Relaxed structures from a DFT study of Hf at the coincidence interface of Mo(001) with TiN(001)

They can include metastable forms and reference structures, such as a clean host or a free molecule. Learned potentials proposed many of the starting structures, and made any amorphous part.

A periodic cell (HfMo73N36Ti36), relaxed in r2SCAN with the first 26 atoms held:
146
Lattice="6.3013 6.3013 0 -6.3013 6.3013 0 -0.3913 -0.3913 23.6406" pbc="T T T"
Ti 0.128 2.231 19.224
N -2.032 6.373 19.151
Ti 2.118 4.221 19.257
N -4.114 4.291 19.339
Ti 0.077 6.375 19.267
Ti -2.03 8.482 19.267
Ti 2.101 8.51 19.252
Ti 0.106 10.506 19.252
Ti -2.035 4.213 19.351
N 0.045 4.298 19.352
N 4.235 4.281 19.358
N 2.178 6.338 19.358
Ti -4.191 6.37 19.351
Ti 4.269 6.372 19.354
N 0.043 8.448 19.354
N -4.107 8.45 19.352
N 0.029 0.049 19.465
N -2.054 2.132 19.465
Mo -3.588 4.816 21.495
Mo -0.289 4.812 21.5
Mo 2.977 5.08 21.509
Mo -3.592 8.115 21.5
Mo -0.277 8.128 21.508
Mo -0.518 1.585 21.584
Mo 3.044 7.966 21.555
Mo -0.438 11.449 21.555
Mo 0.069 2.171 0.986
Mo -3.087 5.318 0.972
Mo 0.055 5.323 0.965
Mo 3.195 5.297 0.975
Mo -3.079 8.459 0.967
Mo 0.049 8.453 0.965
Mo 3.191 8.469 0.988
Mo 0.065 11.595 0.988
Mo -1.519 3.743 2.512
Mo 1.634 3.737 2.502
Mo -4.661 6.884 2.511
Mo -1.517 6.886 2.499
Mo 1.625 6.884 2.518
Mo -1.52 10.029 2.517
Mo 1.631 10.035 2.526
Mo 4.781 6.883 2.558
Mo 0.059 2.162 4.106
Mo -3.093 5.312 4.125
Mo 0.057 5.319 4.114
Mo 3.207 5.309 4.126
Mo -3.086 8.461 4.115
Mo 0.057 8.46 4.119
Mo 3.2 8.462 4.123
Mo 0.058 11.604 4.123
Mo -1.522 3.74 5.642
Mo 1.638 3.742 5.638
Mo -4.666 6.882 5.641
Mo -1.519 6.886 5.686
Mo 1.635 6.886 5.688
Mo 4.777 6.88 5.657
Mo -1.519 10.039 5.689
Mo 1.632 10.037 5.691
Mo 0.058 2.162 7.203
Mo 0.056 8.461 7.23
Mo -3.09 5.313 7.277
Mo 3.209 5.31 7.274
Mo 0.058 5.354 7.266
Mo -3.051 8.462 7.264
Mo 3.168 8.462 7.264
Mo 0.06 11.573 7.266
Mo -1.453 3.676 8.671
Mo 1.574 3.675 8.669
Mo 4.844 6.948 8.675
Mo -4.727 6.951 8.67
Mo -1.584 6.822 8.88
Mo 1.703 6.814 8.877
Mo -1.589 10.107 8.879
Mo 1.707 10.109 8.874
Mo 0.067 8.469 9.991
Hf 0.058 2.16 10.611
Mo 0.06 5.627 10.601
Mo -2.784 8.464 10.594
Mo 2.9 8.46 10.592
Mo 0.058 11.306 10.589
Mo -2.174 4.387 10.997
Mo 2.285 4.39 10.999
Mo -4.019 6.231 10.999
Mo 4.132 6.233 11.005
Ti 0.059 8.462 12.607
N 0.058 6.342 12.818
N -2.061 8.462 12.815
N 2.177 8.459 12.834
N 0.056 10.58 12.835
N 0.054 2.156 12.931
Ti 0.057 0.1 13.005
Ti -2.003 2.16 13.005
Ti 2.115 2.163 13.008
Ti -4.21 4.193 13.004
Ti 0.06 4.217 13.008
N -2.053 4.27 13.025
N 2.168 4.27 13.034
N -4.135 6.352 13.026
Ti -1.978 6.426 12.993
Ti 2.096 6.425 13.005
N 4.25 6.353 13.038
Ti -1.978 10.499 13.003
Ti -2.044 4.258 15.048
Ti -4.146 6.359 15.048
N -2.044 6.361 15.042
N 0.059 8.463 15.026
N -2.056 2.16 15.101
Ti 0.058 2.162 15.115
N -4.142 4.262 15.072
N 0.056 4.275 15.089
Ti 2.157 4.26 15.066
N 4.26 4.264 15.072
N -6.244 6.349 15.102
Ti 0.06 6.386 15.051
N 2.161 6.364 15.073
Ti 4.261 6.363 15.066
N -4.129 8.46 15.089
Ti -2.017 8.465 15.051
Ti 2.132 8.464 15.078
Ti 0.058 10.537 15.078
N 0.056 2.16 17.196
N -2.044 4.25 17.209
Ti -4.126 4.278 17.185
Ti 0.038 4.281 17.202
N 2.159 4.262 17.187
Ti 4.26 4.287 17.203
N -4.155 6.361 17.21
Ti -2.05 6.355 17.188
N 0.065 6.365 17.182
Ti 2.183 6.363 17.203
N 4.263 6.367 17.229
Ti -4.124 8.443 17.202
Ti 0.046 8.45 17.201
N -2.04 8.47 17.182
N 2.158 8.463 17.185
N 0.059 10.563 17.185
Ti 0.041 0.058 17.253
Ti -2.046 2.143 17.253
Mo -1.912 6.493 22.941
Mo 1.242 3.344 22.982
Mo -1.909 3.368 23.02
Mo -5.037 6.496 23.019
Mo 1.222 6.498 22.984
Mo -1.906 9.628 22.984
Mo 1.233 9.636 22.995
Mo 4.384 6.487 23.168

A periodic cell (HfMo73N36Ti36), relaxed in r2SCAN with the first 26 atoms held:
146
Lattice="6.3013 6.3013 0 -6.3013 6.3013 0 -0.3913 -0.3913 23.6406" pbc="T T T"
Ti 0.128 2.231 19.224
N -2.032 6.373 19.151
Ti 2.118 4.221 19.257
N -4.114 4.291 19.339
Ti 0.077 6.375 19.267
Ti -2.03 8.482 19.267
Ti 2.101 8.51 19.252
Ti 0.106 10.506 19.252
Ti -2.035 4.213 19.351
N 0.045 4.298 19.352
N 4.235 4.281 19.358
N 2.178 6.338 19.358
Ti -4.191 6.37 19.351
Ti 4.269 6.372 19.354
N 0.043 8.448 19.354
N -4.107 8.45 19.352
N 0.029 0.049 19.465
N -2.054 2.132 19.465
Mo -3.588 4.816 21.495
Mo -0.289 4.812 21.5
Mo 2.977 5.08 21.509
Mo -3.592 8.115 21.5
Mo -0.277 8.128 21.508
Mo -0.518 1.585 21.584
Mo 3.044 7.966 21.555
Mo -0.438 11.449 21.555
Mo 0.069 2.202 0.977
Mo -3.086 5.349 0.96
Mo 3.194 5.327 0.963
Mo 0.054 5.352 0.956
Mo -3.083 8.492 0.959
Mo 0.049 8.485 0.96
Mo 3.192 8.502 0.978
Mo 0.066 11.626 0.981
Mo -1.52 3.789 2.503
Mo 1.633 3.781 2.497
Mo -4.661 6.929 2.509
Mo -1.517 6.933 2.477
Mo 1.626 6.93 2.494
Mo -1.519 10.075 2.505
Mo 1.632 10.082 2.515
Mo 4.782 6.931 2.557
Mo 0.059 2.219 4.093
Mo -3.094 5.373 4.1
Mo 0.057 5.378 4.099
Mo 3.207 5.369 4.1
Mo -3.091 8.522 4.103
Mo 0.056 8.525 4.108
Mo 3.205 8.523 4.111
Mo 0.058 11.664 4.113
Mo -1.518 3.817 5.631
Mo 1.634 3.818 5.63
Mo -4.667 6.954 5.642
Mo -1.518 6.962 5.63
Mo 1.634 6.961 5.632
Mo 4.778 6.954 5.66
Mo -1.522 10.119 5.67
Mo 1.635 10.116 5.675
Mo 0.059 2.245 7.171
Mo -3.088 5.397 7.235
Mo 0.058 5.44 7.236
Mo 3.206 5.394 7.234
Mo -3.062 8.545 7.237
Mo 3.18 8.546 7.238
Mo 0.056 8.553 7.221
Mo 0.059 11.68 7.252
Mo -1.407 3.729 8.726
Mo 1.53 3.723 8.728
Mo -1.609 6.941 8.729
Mo 1.728 6.941 8.725
Mo -4.755 7.111 8.737
Mo 4.874 7.114 8.746
Mo -1.657 10.231 8.823
Mo 1.777 10.232 8.826
Mo 0.059 8.778 10.048
Mo 0.058 11.49 10.353
Mo 0.059 2.282 10.516
Hf 0.064 5.83 10.658
Mo -2.411 8.388 10.867
Mo 2.513 8.379 10.877
Mo -2.26 4.254 10.998
Mo 2.378 4.257 11.001
Mo -3.901 6.258 10.962
Mo 4.009 6.264 10.97
Ti 0.059 8.416 12.826
Ti 0.057 0.065 12.924
N 0.055 2.126 12.886
N 0.058 6.308 12.899
N -2.052 8.426 12.936
N 0.055 10.558 12.914
Ti -1.988 2.129 13.008
Ti 2.1 2.131 13.012
Ti -4.241 4.208 13.007
N -2.05 4.214 13.037
Ti 0.06 4.175 12.998
N 2.166 4.215 13.046
N -4.145 6.331 13.003
Ti -1.991 6.338 13.024
Ti 2.109 6.337 13.037
N 4.261 6.332 13.016
N 2.167 8.424 12.954
Ti -1.946 10.514 13.004
Ti -2.022 8.442 15.04
N 0.058 8.441 15.037
N -2.051 2.135 15.1
Ti 0.057 2.135 15.129
N -4.143 4.241 15.08
Ti -2.044 4.227 15.056
N 0.056 4.237 15.089
Ti 2.158 4.23 15.076
N -6.244 6.337 15.082
Ti -4.159 6.337 15.051
N -2.051 6.334 15.064
Ti 0.061 6.345 15.065
N 2.166 6.337 15.093
Ti 4.271 6.341 15.072
N -4.134 8.435 15.088
Ti 2.139 8.44 15.064
N -2.04 10.542 15.08
Ti 0.059 10.539 15.111
N 0.056 2.148 17.194
N -2.044 4.237 17.215
Ti -4.126 4.271 17.198
Ti 0.038 4.268 17.209
N 2.159 4.25 17.191
Ti 4.26 4.283 17.215
N -4.156 6.35 17.21
Ti -2.052 6.338 17.199
Ti 2.187 6.35 17.219
N 0.065 6.352 17.195
N 4.264 6.356 17.229
Ti -4.123 8.431 17.202
Ti 0.047 8.437 17.201
N -2.04 8.46 17.183
N 2.158 8.452 17.186
N 0.058 10.555 17.201
Ti 0.04 0.051 17.262
Ti -2.048 2.13 17.251
Mo -1.912 6.508 22.93
Mo -1.909 3.383 23.015
Mo 1.244 3.361 22.979
Mo -5.038 6.511 23.017
Mo 1.222 6.514 22.974
Mo -1.906 9.642 22.978
Mo 1.23 9.653 22.989
Mo 4.384 6.501 23.168

A periodic cell (HfMo73N36Ti36), relaxed in r2SCAN with the first 26 atoms held:
146
Lattice="6.3013 6.3013 0 -6.3013 6.3013 0 -0.3913 -0.3913 23.6406" pbc="T T T"
Ti 0.128 2.231 19.224
N -2.032 6.373 19.151
Ti 2.118 4.221 19.257
N -4.114 4.291 19.339
Ti 0.077 6.375 19.267
Ti -2.03 8.482 19.267
Ti 2.101 8.51 19.252
Ti 0.106 10.506 19.252
Ti -2.035 4.213 19.351
N 0.045 4.298 19.352
N 4.235 4.281 19.358
N 2.178 6.338 19.358
Ti -4.191 6.37 19.351
Ti 4.269 6.372 19.354
N 0.043 8.448 19.354
N -4.107 8.45 19.352
N 0.029 0.049 19.465
N -2.054 2.132 19.465
Mo -3.588 4.816 21.495
Mo -0.289 4.812 21.5
Mo 2.977 5.08 21.509
Mo -3.592 8.115 21.5
Mo -0.277 8.128 21.508
Mo -0.518 1.585 21.584
Mo 3.044 7.966 21.555
Mo -0.438 11.449 21.555
Mo 0.041 2.172 0.98
Mo -3.114 5.318 0.962
Mo 0.026 5.322 0.956
Mo 3.167 5.297 0.962
Mo -3.109 8.46 0.962
Mo 0.02 8.452 0.959
Mo 3.163 8.469 0.979
Mo 0.037 11.596 0.98
Mo -1.56 3.743 2.503
Mo 1.593 3.737 2.501
Mo -4.702 6.885 2.511
Mo -1.559 6.887 2.488
Mo 1.584 6.884 2.495
Mo -1.563 10.029 2.506
Mo 1.589 10.035 2.504
Mo 4.74 6.884 2.552
Mo 0.009 2.162 4.092
Mo -3.149 5.311 4.101
Mo 0.002 5.314 4.102
Mo 3.151 5.307 4.101
Mo -3.141 8.461 4.108
Mo -0.002 8.46 4.109
Mo 3.145 8.462 4.108
Mo 0.003 11.608 4.111
Mo -1.592 3.735 5.632
Mo 1.572 3.74 5.642
Mo -4.731 6.881 5.643
Mo 1.564 6.885 5.633
Mo 4.706 6.884 5.648
Mo 1.562 10.035 5.637
Mo -1.592 6.883 5.669
Mo -1.592 10.042 5.673
Mo -0.019 2.159 7.17
Mo -3.169 5.307 7.234
Mo -0.017 5.341 7.239
Mo 3.131 5.311 7.232
Mo -0.03 8.46 7.225
Mo 3.088 8.461 7.237
Mo -0.018 11.582 7.239
Mo -3.15 8.461 7.254
Mo -1.496 3.628 8.729
Mo 1.418 3.645 8.739
Mo 1.589 6.792 8.727
Mo -4.88 6.977 8.737
Mo 4.809 6.99 8.733
Mo 1.589 10.13 8.73
Mo -1.707 6.74 8.83
Mo -1.707 10.18 8.829
Mo -0.252 8.459 10.046
Mo -2.958 8.462 10.364
Mo -0.064 2.158 10.52
Hf 2.692 8.462 10.661
Mo 0.149 5.997 10.869
Mo 0.145 10.93 10.868
Mo -2.036 4.472 11
Mo 2.264 4.51 10.963
Mo -4.041 6.113 10.963
Mo 4.264 6.149 11.008
Ti 0.108 8.467 12.827
N 0.088 2.159 12.885
Ti 2.153 2.164 12.933
N 0.097 6.354 12.937
N -2.036 8.464 12.881
N 2.215 8.461 12.914
N 0.096 10.574 12.948
Ti 0.09 0.117 13.006
Ti -1.957 2.161 12.996
Ti -4.12 4.21 13.036
Ti 0.094 4.204 13.01
N -1.993 4.268 13.038
N 2.192 4.262 13.012
N -4.111 6.363 13.004
Ti 2.185 6.413 13.034
Ti -1.988 6.461 12.997
Ti -1.99 10.469 13.004
N 4.308 6.357 13.051
Ti 0.085 6.38 15.041
N 0.082 8.464 15.036
N -2.017 2.161 15.101
Ti 0.085 2.162 15.127
N -4.115 4.268 15.092
Ti -2.011 4.26 15.057
N 0.082 4.271 15.088
Ti 2.182 4.251 15.071
N -6.217 6.355 15.101
Ti -4.123 6.371 15.05
N -2.02 6.363 15.051
N 2.186 6.359 15.092
Ti 4.293 6.361 15.076
N -4.117 8.461 15.068
Ti -2.017 8.468 15.085
Ti 2.175 8.465 15.088
Ti 0.081 10.546 15.061
N -2.018 10.565 15.08
N 0.07 2.161 17.193
Ti -4.11 4.282 17.204
N -2.032 4.25 17.213
Ti 0.051 4.283 17.202
N 2.17 4.262 17.188
Ti 4.27 4.288 17.215
N -4.145 6.362 17.21
Ti -2.043 6.358 17.194
N 0.078 6.365 17.184
Ti 2.203 6.363 17.221
N 4.275 6.367 17.232
Ti -4.116 8.443 17.208
N -2.03 8.471 17.196
Ti 0.058 8.451 17.201
N 2.173 8.463 17.196
N 0.071 10.564 17.185
Ti 0.051 0.057 17.253
Ti -2.032 2.144 17.26
Mo -1.928 6.493 22.936
Mo 1.228 3.342 22.98
Mo -1.924 3.368 23.015
Mo -5.051 6.497 23.019
Mo 1.207 6.497 22.972
Mo -1.922 9.628 22.979
Mo 1.216 9.638 22.985
Mo 4.368 6.489 23.164

A periodic cell (HfMo73N36Ti36), relaxed in r2SCAN with the first 26 atoms held:
146
Lattice="6.3013 6.3013 0 -6.3013 6.3013 0 -0.3913 -0.3913 23.6406" pbc="T T T"
Ti 0.128 2.231 19.224
N -2.032 6.373 19.151
Ti 2.118 4.221 19.257
N -4.114 4.291 19.339
Ti 0.077 6.375 19.267
Ti -2.03 8.482 19.267
Ti 2.101 8.51 19.252
Ti 0.106 10.506 19.252
Ti -2.035 4.213 19.351
N 0.045 4.298 19.352
N 4.235 4.281 19.358
N 2.178 6.338 19.358
Ti -4.191 6.37 19.351
Ti 4.269 6.372 19.354
N 0.043 8.448 19.354
N -4.107 8.45 19.352
N 0.029 0.049 19.465
N -2.054 2.132 19.465
Mo -3.588 4.816 21.495
Mo -0.289 4.812 21.5
Mo 2.977 5.08 21.509
Mo -3.592 8.115 21.5
Mo -0.277 8.128 21.508
Mo -0.518 1.585 21.584
Mo 3.044 7.966 21.555
Mo -0.438 11.449 21.555
Mo 0.066 2.167 0.989
Mo -3.09 5.312 0.978
Mo 0.053 5.316 0.967
Mo 3.193 5.292 0.978
Mo 0.047 8.449 0.975
Mo -3.084 8.454 0.969
Mo 3.188 8.463 0.99
Mo 0.062 11.591 0.989
Mo -1.524 3.737 2.519
Mo 1.631 3.729 2.51
Mo -4.665 6.876 2.519
Mo -1.521 6.879 2.498
Mo 1.621 6.876 2.518
Mo -1.523 10.021 2.518
Mo 1.626 10.027 2.526
Mo 4.776 6.875 2.565
Mo 0.054 2.153 4.112
Mo -3.099 5.302 4.138
Mo 0.051 5.312 4.117
Mo 3.201 5.299 4.137
Mo -3.088 8.452 4.118
Mo 0.051 8.451 4.143
Mo 3.192 8.453 4.127
Mo 0.052 11.592 4.127
Mo -1.534 3.733 5.657
Mo 1.636 3.734 5.654
Mo -4.668 6.864 5.656
Mo -1.522 6.877 5.681
Mo 1.625 6.876 5.686
Mo 4.766 6.863 5.672
Mo -1.522 10.023 5.688
Mo 1.621 10.02 5.689
Mo 0.051 2.149 7.177
Mo -3.099 5.298 7.294
Mo 0.051 5.328 7.266
Mo 3.201 5.296 7.29
Mo -3.069 8.449 7.265
Mo 0.048 8.447 7.31
Mo 3.169 8.45 7.268
Mo 0.052 11.568 7.269
Mo -1.425 3.622 8.707
Mo 1.529 3.622 8.706
Mo -4.779 6.972 8.705
Mo 4.876 6.973 8.708
Mo -1.597 6.802 8.857
Mo 1.696 6.803 8.861
Mo -1.591 10.091 8.866
Mo 1.69 10.087 8.865
Mo 0.055 5.47 10.437
Hf 0.039 8.42 10.399
Mo -2.921 8.455 10.443
Mo 3.013 8.454 10.458
Mo 0.054 11.406 10.467
Mo 0.05 2.144 10.585
Mo -2.196 4.396 10.998
Mo 2.301 4.401 10.998
Mo -4.014 6.216 11.003
Mo 4.123 6.221 11.011
N 0.059 6.387 12.775
N -2.023 8.465 12.778
N 2.149 8.462 12.807
N 0.056 10.557 12.813
N 0.055 2.16 12.885
Ti 0.056 0.091 12.958
Ti -2.014 2.162 12.955
Ti 2.125 2.165 12.957
Ti -4.215 4.189 12.972
Ti 0.059 4.229 12.952
N -2.044 4.263 13.01
N 2.16 4.264 13.016
N -4.143 6.363 13.014
Ti -1.966 6.438 12.951
Ti 2.084 6.434 12.962
N 4.258 6.363 13.028
Ti -1.972 10.49 12.965
Ti 0.064 8.474 13.169
Ti -2.046 4.264 15.03
Ti 2.162 4.266 15.05
Ti -4.142 6.359 15.032
N -2.041 6.365 15.034
N 0.058 0.063 15.08
N -2.042 2.162 15.078
Ti 0.056 2.161 15.112
N 2.157 2.161 15.063
N -4.142 4.264 15.067
N 0.057 4.261 15.062
N 4.261 4.264 15.067
Ti 0.063 6.342 15.068
N 2.159 6.366 15.065
Ti 4.255 6.36 15.053
Ti -2.064 8.468 15.068
N 0.059 8.465 15.101
Ti 2.183 8.463 15.094
Ti 0.057 10.59 15.097
Ti 0.04 0.063 17.249
Ti -2.041 2.143 17.25
N 0.058 2.163 17.183
Ti -4.117 4.286 17.198
N -2.042 4.25 17.203
Ti 0.038 4.28 17.197
N 2.158 4.263 17.181
Ti 4.253 4.297 17.217
Ti -2.058 6.348 17.195
N -4.156 6.363 17.204
N 0.065 6.359 17.186
Ti 2.193 6.359 17.217
N 4.264 6.369 17.225
Ti -4.126 8.444 17.196
Ti 0.045 8.45 17.154
N -2.046 8.471 17.186
N 2.164 8.464 17.191
N 0.058 10.57 17.192
Mo -1.914 6.489 22.939
Mo 1.24 3.341 22.987
Mo -1.91 3.364 23.023
Mo -5.04 6.492 23.022
Mo 1.219 6.495 22.983
Mo -1.908 9.623 22.983
Mo 1.23 9.631 22.994
Mo 4.382 6.484 23.171

A periodic cell (HfMo73N36Ti36), relaxed in r2SCAN with the first 26 atoms held:
146
Lattice="6.3013 6.3013 0 -6.3013 6.3013 0 -0.3913 -0.3913 23.6406" pbc="T T T"
Ti 0.128 2.231 19.224
N -2.032 6.373 19.151
Ti 2.118 4.221 19.257
N -4.114 4.291 19.339
Ti 0.077 6.375 19.267
Ti -2.03 8.482 19.267
Ti 2.101 8.51 19.252
Ti 0.106 10.506 19.252
Ti -2.035 4.213 19.351
N 0.045 4.298 19.352
N 4.235 4.281 19.358
N 2.178 6.338 19.358
Ti -4.191 6.37 19.351
Ti 4.269 6.372 19.354
N 0.043 8.448 19.354
N -4.107 8.45 19.352
N 0.029 0.049 19.465
N -2.054 2.132 19.465
Mo -3.588 4.816 21.495
Mo -0.289 4.812 21.5
Mo 2.977 5.08 21.509
Mo -3.592 8.115 21.5
Mo -0.277 8.128 21.508
Mo -0.518 1.585 21.584
Mo 3.044 7.966 21.555
Mo -0.438 11.449 21.555
Mo 0.066 2.169 0.984
Mo -3.088 5.317 0.965
Mo 0.055 5.319 0.962
Mo 3.193 5.296 0.973
Mo -3.083 8.458 0.963
Mo 0.047 8.451 0.963
Mo 3.189 8.467 0.988
Mo 0.063 11.594 0.987
Mo -1.522 3.742 2.515
Mo 1.632 3.734 2.515
Mo -4.663 6.881 2.515
Mo -1.52 6.884 2.499
Mo 1.621 6.882 2.518
Mo -1.522 10.025 2.518
Mo 1.628 10.032 2.528
Mo 4.778 6.881 2.566
Mo 0.056 2.159 4.106
Mo -3.096 5.309 4.095
Mo 0.051 5.318 4.103
Mo 3.202 5.305 4.127
Mo -3.087 8.456 4.104
Mo 0.051 8.456 4.117
Mo 3.194 8.457 4.126
Mo 0.052 11.597 4.126
Mo -1.524 3.731 5.649
Mo -4.675 6.879 5.648
Mo 1.639 3.742 5.667
Mo -1.524 6.881 5.684
Mo 1.635 6.88 5.686
Mo 4.765 6.868 5.677
Mo -1.524 10.04 5.686
Mo 1.627 10.032 5.686
Mo 0.048 2.151 7.177
Mo -3.127 5.276 7.189
Mo 0.078 5.315 7.236
Mo -3.089 8.483 7.235
Mo 0.063 8.468 7.227
Mo 3.209 5.309 7.284
Mo 3.169 8.451 7.274
Mo 0.048 11.574 7.276
Mo -1.387 3.603 8.739
Mo 1.51 3.612 8.739
Mo -4.801 7.016 8.737
Mo 4.907 7.01 8.739
Hf -1.675 6.729 8.937
Mo 1.709 6.792 8.863
Mo -1.609 10.112 8.864
Mo 1.755 10.156 8.863
Mo 0.121 8.52 9.997
Mo 0.058 2.157 10.558
Mo 2.847 8.458 10.624
Mo 0.057 11.25 10.624
Mo 0.117 5.652 10.69
Mo -2.759 8.52 10.684
Mo -2.166 4.357 11.011
Mo 2.297 4.402 11.009
Mo -4.047 6.237 11.011
Mo 4.139 6.239 11.009
Ti 0.055 8.459 12.565
N 0.061 6.351 12.838
N -2.053 8.465 12.835
N 0.056 2.158 12.908
N 2.172 8.461 12.851
N 0.057 10.574 12.851
Ti 0.057 0.117 12.99
Ti -1.986 2.16 12.991
Ti 2.099 2.166 12.998
Ti -4.203 4.2 13.015
Ti 0.064 4.2 12.998
N -2.042 4.262 13.032
N 2.167 4.269 13.043
N -4.142 6.362 13.033
Ti -1.986 6.418 12.989
Ti 2.111 6.426 13.02
N 4.259 6.361 13.038
Ti -1.978 10.515 13.019
N -2.043 6.361 15.039
Ti 0.062 6.39 15.046
Ti -2.013 8.466 15.046
N 0.061 8.465 15.036
N -2.053 2.161 15.097
Ti 0.06 2.162 15.132
N -4.139 4.265 15.075
Ti -2.039 4.256 15.055
N 0.058 4.276 15.085
Ti 2.155 4.258 15.08
N 4.262 4.268 15.078
N -6.242 6.352 15.097
Ti -4.148 6.364 15.055
N 2.165 6.365 15.078
Ti 4.266 6.368 15.075
N -4.128 8.462 15.085
Ti 2.133 8.467 15.081
Ti 0.062 10.537 15.079
Ti 0.042 0.058 17.25
Ti -2.045 2.144 17.249
N 0.057 2.161 17.196
Ti -4.124 4.28 17.182
N -2.044 4.251 17.212
Ti 0.038 4.285 17.201
N 2.16 4.263 17.191
Ti 4.261 4.287 17.2
N -4.154 6.361 17.212
Ti -2.048 6.357 17.187
N 0.066 6.366 17.183
Ti 2.183 6.364 17.2
N 4.263 6.367 17.231
Ti -4.121 8.442 17.2
N -2.039 8.471 17.182
Ti 0.046 8.451 17.206
N 2.16 8.464 17.187
N 0.06 10.564 17.188
Mo -1.913 6.493 22.947
Mo 1.241 3.344 22.988
Mo -1.91 3.367 23.023
Mo -5.038 6.496 23.022
Mo 1.222 6.497 22.985
Mo -1.907 9.628 22.985
Mo 1.232 9.636 22.996
Mo 4.382 6.486 23.172

A periodic cell (HfMo73N36Ti36), relaxed in r2SCAN with the first 26 atoms held:
146
Lattice="6.3013 6.3013 0 -6.3013 6.3013 0 -0.3913 -0.3913 23.6406" pbc="T T T"
Ti 0.128 2.231 19.224
N -2.032 6.373 19.151
Ti 2.118 4.221 19.257
N -4.114 4.291 19.339
Ti 0.077 6.375 19.267
Ti -2.03 8.482 19.267
Ti 2.101 8.51 19.252
Ti 0.106 10.506 19.252
Ti -2.035 4.213 19.351
N 0.045 4.298 19.352
N 4.235 4.281 19.358
N 2.178 6.338 19.358
Ti -4.191 6.37 19.351
Ti 4.269 6.372 19.354
N 0.043 8.448 19.354
N -4.107 8.45 19.352
N 0.029 0.049 19.465
N -2.054 2.132 19.465
Mo -3.588 4.816 21.495
Mo -0.289 4.812 21.5
Mo 2.977 5.08 21.509
Mo -3.592 8.115 21.5
Mo -0.277 8.128 21.508
Mo -0.518 1.585 21.584
Mo 3.044 7.966 21.555
Mo -0.438 11.449 21.555
Mo 0.071 2.174 0.984
Mo -3.085 5.32 0.964
Mo 0.057 5.324 0.965
Mo 3.196 5.298 0.972
Mo -3.079 8.461 0.967
Mo 0.051 8.456 0.963
Mo 3.193 8.471 0.985
Mo 0.067 11.599 0.983
Mo -1.518 3.747 2.515
Mo 1.637 3.74 2.51
Mo -4.659 6.886 2.515
Mo -1.514 6.89 2.502
Mo 1.627 6.887 2.518
Mo -1.517 10.031 2.518
Mo 1.633 10.038 2.526
Mo 4.784 6.887 2.571
Mo 0.061 2.165 4.106
Mo -3.092 5.313 4.095
Mo 0.061 5.325 4.117
Mo 3.209 5.312 4.126
Mo -3.081 8.466 4.118
Mo 0.06 8.465 4.118
Mo 3.199 8.467 4.112
Mo 0.062 11.603 4.112
Mo -1.513 3.742 5.648
Mo -4.664 6.891 5.647
Mo 1.648 3.752 5.66
Mo -1.514 6.89 5.679
Mo 1.639 6.884 5.686
Mo 4.775 6.878 5.684
Mo -1.521 10.044 5.687
Mo 1.636 10.041 5.691
Mo 0.067 2.171 7.178
Mo -3.055 5.349 7.188
Mo 3.205 8.44 7.235
Mo 0.046 8.452 7.229
Mo 0.037 11.611 7.236
Mo 3.207 5.307 7.282
Mo 0.068 5.352 7.276
Mo -3.053 8.472 7.275
Mo -1.38 3.607 8.74
Mo 1.512 3.615 8.736
Mo -4.796 7.024 8.738
Mo 4.907 7.011 8.744
Mo -1.633 6.772 8.867
Mo 1.726 6.808 8.863
Mo -1.595 10.129 8.866
Hf 1.799 10.201 8.934
Mo 0.016 8.417 9.999
Mo 0.056 2.155 10.56
Mo 0.065 5.686 10.634
Mo -2.728 8.467 10.624
Mo 2.874 8.405 10.686
Mo 0.005 11.281 10.683
Mo -2.139 4.382 11.011
Mo 2.28 4.386 11.005
Mo 4.122 6.223 11.017
Mo -4.021 6.263 11.011
Ti 0.067 8.47 12.565
N 0.059 6.35 12.837
N -2.053 8.462 12.833
N 0.056 2.157 12.908
N 2.172 8.458 12.852
N 0.055 10.575 12.852
Ti 0.055 0.118 12.995
Ti -1.984 2.158 12.997
Ti 2.101 2.164 12.994
Ti -4.198 4.204 13
Ti 0.061 4.201 12.995
N -2.043 4.261 13.033
N 2.161 4.262 13.034
N -4.143 6.361 13.033
Ti -1.982 6.422 13.004
Ti 2.098 6.412 13.021
N 4.253 6.355 13.049
Ti -1.991 10.5 13.019
N -2.045 6.359 15.047
N 0.059 8.462 15.035
N -2.055 2.159 15.098
Ti 0.058 2.161 15.132
N -4.141 4.263 15.069
Ti -2.04 4.255 15.056
N 0.056 4.273 15.084
Ti 2.153 4.255 15.074
N 4.258 4.263 15.079
N -6.244 6.35 15.099
Ti -4.149 6.362 15.056
Ti 0.058 6.387 15.054
N 2.16 6.36 15.079
Ti 4.263 6.364 15.083
N -4.131 8.459 15.084
Ti -2.016 8.463 15.055
Ti 2.13 8.463 15.072
Ti 0.058 10.534 15.071
Ti 0.041 0.055 17.248
Ti -2.048 2.143 17.248
N 0.056 2.159 17.196
N -2.045 4.25 17.212
Ti -4.127 4.278 17.184
Ti 0.038 4.282 17.201
N 2.159 4.262 17.19
Ti 4.261 4.287 17.201
N -4.155 6.36 17.213
Ti -2.05 6.355 17.187
N 0.065 6.365 17.185
Ti 2.183 6.364 17.2
N 4.262 6.366 17.233
Ti -4.123 8.442 17.201
Ti 0.046 8.45 17.206
N -2.04 8.47 17.184
N 2.158 8.463 17.185
N 0.059 10.562 17.185
Mo -1.911 6.495 22.943
Mo 1.242 3.346 22.986
Mo -1.908 3.369 23.023
Mo -5.037 6.498 23.023
Mo 1.223 6.499 22.984
Mo -1.907 9.629 22.985
Mo 1.233 9.638 23
Mo 4.384 6.489 23.174
